First-principles data

Task: estimate the r2SCAN+rVV10 result for the etch step (*Si)2(*SiF)SiF + MeOH(g) → (*Si)2(*SiF)Si(OCH3) + HF(g) (MeOH replacing F) on Si(100)-(2×1), with one F on each dimer atom (1.18 nm² cell).
Answer: Si-O distance at the transition state (a bond that the reaction forms) 1.80 Å, F-H distance at the transition state (a bond that the reaction forms) 1.41 Å, scissile O–H bond length in the transition structure 1.05 Å, scissile Si–F bond length in the transition structure 2.13 Å and lower limit on the imaginary-mode frequency ν_i at the saddle point 288 cm⁻¹